Simulation summary

Calculations on the (1 1 0) surface of RuV2Ti (#216) (6.4 Å film) with DFT-LDA (remark: doubtful: it includes the strain energy of another functional's geometry) yield a surface energy γ of 3.04 J m-2.
With HSE06 hybrid DFT, we obtain for a Bi_Si center in hexagonal pentatitanium trisilicide (1 in 18) a density of electronic states g(E) within roughly 0.4 eV on either side of the Fermi level of 0.428 states/eV per atom.
With r2SCAN meta-GGA, we obtain for the (0 0 1) surface of ordered Hf0.8Ti0.2N (#87) (6.7 Å film) a density of electronic states g(E) within roughly 0.2 eV on either side of the Fermi level of 0.324 states/eV per atom.
Calculations on a P_Sb center in Zn2Ni9Sb (#123) (1 in 4) with MACE-MPA-0 (machine-learned potential) yield an energy of substitution of -0.47 eV.
With DFT (PBEsol), we obtain for AlIrLa (#189) an atomic volume of 20.3 Å³/atom.
Calculations on the (001) surface of Ir5Rh4 (Immm) (11.4 Å film) with r2SCAN+D3(BJ)-ATM+SOC yield a density of electronic states g(E) within roughly 0.2 eV on either side of the Fermi level of 1.131 states/eV per atom.
With HSE12, we obtain for a Sb_Ge center in GeSi6C (#38) (1 in 4) a density of electronic states g(E) within roughly 0.4 eV on either side of the Fermi level of 0.093 states/eV per atom.
With r2SCAN+SOC, we obtain for the (1 0 0) surface of InBaP (#129) (11.3 Å film) a density of electronic states g(E) within roughly 0.2 eV on either side of the Fermi level of 0.290 states/eV per atom.
Calculations on a (110)-cut slab of dimanganese arsenide (Mn2As) (about 8 Å thick, with Cu for the outermost Mn) with PBEsol+DMFT yield a largest lasting magnetic moment of any d shell in the paramagnetic regime of 3.127 Bohr magnetons and a largest instantaneous d-shell moment m_inst of 3.383 Bohr magnetons.
Calculations on Mn3VCr3Ru (Pmmm) with DFT (PBEsol) (remark: doubtful) yield an atomic volume of 11.7 Å³/atom.
Calculations on an In_Sn center in ordered Sn0.2Ge0.8 (#88) (1 in 6) with HSE06 hybrid DFT yield an energy of substitution of 0.52 eV.
With HSE06+D3, we obtain for AlSCl (P3m1) a calculated band gap of 4.95 eV.
With r2SCAN-L, we obtain for La2Ir3RhGe4 (P-4m2) a density of electronic states g(E) within roughly 0.4 eV on either side of the Fermi level of 0.548 states/eV per atom.
Calculations on a H_i⁰ center in AlBr4 (#2) (30-atom cell) with r2SCAN+D3(BJ) yield a maximum host-atom displacement Δr_max of 0.096 Å.
Calculations on the (0 1 0) surface of RbC (#62) (7.0 Å film) with HISS+SOC yield a calculated band gap of 3.53 eV.
Calculations on a Ga_Hg center (site 2 of 2) in ordered Cd0.25Hg0.75Te (#115) (1 in 12) with DFT (PBEsol) yield a calculated E_LUMO − E_HOMO of 0.000 eV.
Calculations on Si substituting for Sb (site 2 of 3) in Y6Sb5Se (C2/m) (1 in 15) with DFT-LDA yield a density of electronic states g(E) within roughly 0.4 eV on either side of the Fermi level of 0.196 states/eV per atom.
With HSE06 hybrid DFT, we obtain for the (1 1 0) surface of Au2Ni (#139) (8.0 Å film) an E_vac − EF of 5.10 eV.
Calculations on Na3Li2RuO4 (C2) with HSE06 hybrid DFT (remark: doubtful: the cell and its end members may not have kept one structure) yield an alloy formation enthalpy from the C2/m parent compounds Li5RuO4 and Na5RuO4 of 64.05 meV per atom.
Calculations on the (111) surface of vacancy-ordered double perovskite Cs2TeBr6 (Fm-3m) (18.8 Å film) with r2SCAN meta-GGA yield a surface energy γ of 0.08 J m-2.
With BLYP, we obtain for a Mn_Cr center in Cr4WHf (#216) (1 in 16) (remark: doubtful: it includes the strain energy of another functional's geometry) an energy of substitution of -0.10 eV.
With r2SCAN meta-GGA, we obtain for the (100) surface of MgPb4S4Se (Imm2) (8.1 Å film) a surface energy γ of 0.39 J m-2.
With r2SCAN meta-GGA, we obtain for Ga4In3As7 (#1) a unit-cell edge length a of 4.135 Å, a unit-cell parameter b of 9.271 Å and a unit-cell edge length c of 10.15 Å.
Calculations on a Zr_i⁰ center in TiZr2Mg2 (#139) (65-atom cell, from the pure elements) with HSE06 hybrid DFT (remark: doubtful: it includes the strain energy of another functional's geometry) yield a defect formation energy of 3.10 eV.
Calculations on a Sb_Sn center in SnHfS4 (#12) (1 in 6) with rev-vdW-DF2 (remark: doubtful: it includes the strain energy of another functional's geometry) yield an energy of substitution of 0.53 eV.
Calculations on a (001)-cut slab of Cu2AuPd2 (about 9 Å thick ({110} on the underlying tetragonal axes)) with r2SCAN meta-GGA yield an E_vac − EF of 4.58 eV.
With SOGGA, we obtain for the (0 0 1) surface of Ni3Rh2 (#71) (6.4 Å film) (remark: doubtful: it includes the strain energy of another functional's geometry) a surface energy γ of 2.58 J m-2.
With DFT (PBEsol), we obtain for a Pd_Pt⁰ center in PdPtSc2 (#225) (32-atom cell) a density of electronic states g(E) within roughly 0.4 eV on either side of the Fermi level of 0.678 states/eV per atom.
Calculations on MoTaS3Se (#26) with r2SCAN meta-GGA yield a density of electronic states g(E) within roughly 0.4 eV on either side of the Fermi level of 0.420 states/eV per atom.
Calculations on W2Mo4Si3 (#5) with PET-OMat-S (machine-learned potential) yield a Debye temperature from elastic wave velocities of 279.0 K.
Calculations on KCs3H4S2Se2 (#1) with HSE06 hybrid DFT (remark: doubtful: it includes the strain energy of another functional's geometry) yield an alloy formation enthalpy from the P-1 parent compounds Cs2H2SSe and K2H2SSe of 9.972 meV per atom.
Calculations on CuZr6Te2 (#189) with DFT (PBEsol) yield an enthalpy of formation of -0.57 eV/atom.